Calculated properties

With r²SCAN, we obtain for GeSiTi (Cmcm) a G-modulus of 94.7 GPa, a tensile modulus of 227 GPa, a Poisson ratio (ν) of 0.20, a ρ of 5.43 g/cm³, a bulk modulus of 120 GPa and a universal elastic anisotropy index of 0.32.
With r²SCAN, we obtain for Cu3PdSr4 (Pmm2) an energy width ΔE of the hyperbolic window of 0.00 eV and a ⟨ε2^inter⟩ (800–2500 nm) of 21.
Calculations on LiB15 (Imma) with r²SCAN yield an intensity reflection coefficient at 450 nm of 30 %, an intensity reflection coefficient at 550 nm of 29 %, an intensity reflection coefficient at 633 nm of 30 % and an intensity reflection coefficient at 650 nm of 30 %.
With r2SCAN+U, we obtain for Co2Fe3NbO24P6 (R3) a ⟨V_Bader⟩(Co) of 10.9 Å3, a ⟨V_Bader⟩(Fe) of 7.5 Å3, a ⟨V_Bader⟩(Nb) of 8.9 Å3, a ⟨V_Bader⟩(P) of 2.8 Å3 and a ⟨V_Bader⟩(O) of 15.2 Å3.
Calculations on CdHg2SSe2 (Cmc21) with r2SCAN+rVV10 yield a G-modulus of 13.2 GPa, a tensile modulus of 36.6 GPa, a Poisson ratio (ν) of 0.39, a ρ of 7.05 g/cm³, a bulk modulus of 55.8 GPa and a universal elastic anisotropy index of 0.36.
Calculations on NiPt (Pm) with r²SCAN yield a nearest-neighbour bond length d(Ni–Pt) of 2.53 Å and a Ni–Ni nearest-neighbor distance of 2.54 Å.
Calculations on Ba3Bi2O6 (I4/mmm) with r2SCAN+SOC yield a spin-orbit-induced spin splitting in the valence band of 0.00 meV, a valence-band spin-splitting constant of 0.00 eV Å, a spin splitting of the conduction band of 0.00 meV and a k-linear conduction-band spin-splitting coefficient of 0.00 eV Å.
Calculations on AsMg2N3 (Cmc21) with r²SCAN yield a C11 of 266 GPa, a C12 of 101 GPa, a C13 of 95.0 GPa, a C22 of 249 GPa, a C23 of 95.2 GPa and a C33 of 190 GPa.
Calculations on CmBN2 (R-3c) with HSE yield a theoretical bandgap energy of 3.40 eV.
With r²SCAN, we obtain for CaGd2O4 (Cmcm) an unsigned quadrupole coupling constant (QCC) of Gd of 387 MHz and a Gd NQR frequency ν_NQR (highest line) of 209 MHz.
With r2SCAN shifted to the HSE06 gap, we obtain for In6O12RaSr2 (P-6) a direct absorption edge (α = 1 μm⁻¹) of 3.69 eV, a theoretical offset of the absorption onset above the band gap of 0.34 eV, a direct absorption edge (α = 10 μm⁻¹) of 4.44 eV, an α_dir(589 nm) of 0.00 per μm and a photovoltaic efficiency limit of a 0.5 μm film from direct optical transitions of 0.8 %.
Calculations on Ga2SiZr5 (I4/mcm) with r²SCAN yield a volume magnetization μ0M of 0.25 T and a spin polarization at the Fermi level of -35 %.